First-principles data

We ran r2SCAN meta-GGA on SrPd2H3 [Immm] and found that its net magnetic moment μ is 0.00 Bohr magnetons per atom.
When cubic Pd6Sr2B [#225] is calculated with r2SCAN meta-GGA, the net magnetic moment μ is 0.00 Bohr magnetons per atom.
We ran r2SCAN meta-GGA on orthorhombic Ir2BaB2 [#70] and found that its net magnetic moment μ is 0.00 Bohr magnetons per atom.
We ran r2SCAN+rVV10 on InAl2N3 [Cmc21] and found that its net magnetic moment μ is 0.00 Bohr magnetons per atom.
When rhombohedral ScErO3 [#148] is calculated with r2SCAN meta-GGA (remark: 4f moments left out), the net magnetic moment μ is 0.00 Bohr magnetons per atom.
When MgGa(CN2)N [P3m1] is calculated with r2SCAN meta-GGA, the net magnetic moment μ is 0.00 Bohr magnetons per atom.
When hcp gallium [#194] is calculated with r2SCAN meta-GGA, the net magnetic moment μ is 0.00 Bohr magnetons per atom.
When Ba2InO3F [P4/nmm] is calculated with r2SCAN+rVV10, the net magnetic moment μ is 0.00 Bohr magnetons per atom.